Simulation summary

[LC-ωPBE] B2NP [P3m1]: computed minimum direct band gap = 7.050 eV
[HISS] K2Li2SnTe4 [Fmm2], (001) biaxial strain, ε = +2.4%: computed minimum direct band gap = 2.305 eV
[M05-2X] phenacite-type germanium nitride, (10-10) biaxial strain, ε = -3%: computed minimum direct band gap = 7.312 eV
[DD-PBE0+SOC] AcHgIO6 [P312], (0001) biaxial strain, ε = +1.5%: computed minimum direct band gap = 3.869 eV
[HISS] beta-BaZn2As2 [I4/mmm]: computed minimum direct band gap = 1.016 eV
[r2SCAN] MgPb4S5 [Immm]: computed minimum direct band gap = 1.094 eV
[sX-LDA] Al2As5In3 [Imm2], with the lattice vectors of In3Al2P5: computed minimum direct band gap = 1.569 eV
[B3PW91] half-Heusler GeHfPt, (111) in-plane biaxial strain of +2.4%, no out-of-plane cell relaxation: computed minimum direct band gap = 1.748 eV
[r2SCANh] InGaAlN3 [P3m1]: computed minimum direct band gap = 1.862 eV
[HSE06] Cd2SSe [P-4m2]: computed minimum direct band gap = 1.750 eV
[GW (G0W0 from PBE)] BIn2P3 [I-4m2], (001) biaxial strain, ε = -1.2% (remark: doubtful): computed minimum direct band gap = 0.881 eV
[HSE06] Br2CsK [Fm-3m]: computed minimum direct band gap = 5.268 eV
[HSE06] AlAs2Ga2P [I-4m2], ε_[100] = +1%, uniaxial: computed minimum direct band gap = 2.140 eV
[HSE06] AlCdGaSSe3 [P1], (001) biaxial strain, ε = +2%: computed minimum direct band gap = 2.829 eV, ΔE vs. the undeformed cell = 2.706 meV/atom, avg. in-plane stress (+ = tension) = 0.833 GPa
[HSE06] AlP (aluminum phosphide) [P4_2/mnm]: computed minimum direct band gap = 2.582 eV [measured: AlP (F-43m): smallest direct gap 3.6 eV (298 K)]
[r2SCANh] ZnCN2 (zinc cyanamide) [I-42d]: computed minimum direct band gap = 5.075 eV